DFT results

## amorphous SiO₂ with a surface OH density of 4.1 nm⁻², C atom (in C3H7AlO; bonded to 3 H and C; one of 2 alike) of the adsorbed product of the step O-H* + O-AlMe(OiPr)* → (O)2Al(OiPr)* + CH4 (earlier: AlMe2(OiPr) monomer binds at O-H and loses Me as CH4), coverage 0.69 × 10¹⁴ cm⁻²
r2SCAN ΔSCF on r2SCAN+rVV10 geometries results
remark: its lab check passed, but had no case like this; one small patch, and a learned potential made the glass; the surface is metastable, as it has a lower form; the product may have lower forms
C 1s binding energy (referenced to the vacuum level of the adsorbate-free surface, calibrated to one measured line): 290.71 eV

## pristine W(110), C atom (bonded to 2 H and 2 C; C-C 1.52 Å; one of 3 alike) of intact adsorbed HexSH, coverage 0.88 × 10¹⁴ cm⁻²
r2SCAN ΔSCF on r2SCAN+rVV10 geometries results
remark: its lab check passed, but had no case like this; at best metastable, as a reacted form is lower
carbon 1s electron binding energy below the Fermi level after calibration against a single experimental peak: 284.68 eV